At the LDA level, Rh6AlHf2Sc3 [Immm, No. 71] (remark: doubtful: it includes the strain energy of another functional's geometry) shows an E_mix (ref. ScHfRh2 and ScAlRh2, both Fm-3m) of 17.63 meV atom⁻¹.